When a Zn atom (bonded to 3 O and 1 H; to 4 O without the defect; 1.69 Å from the defect) at an O vacancy holding two H (charge 0; as two H on metals; the missing O was bonded to 3 In and 1 Ga; nearest metals Ga at 1.7 Å, In at 2.1 Å, In at 2.3 Å, In at 2.6 Å and Zn at 3.4 Å) in InGaZnO4 in the amorphous phase is calculated with r²SCAN (remark: such values missed their lab check; a learned potential made the glass), the electric quadrupole interaction constant C_Q(⁶⁷Zn) is 16.6 MHz and the asymmetry parameter η of the electric field gradient tensor is 0.69.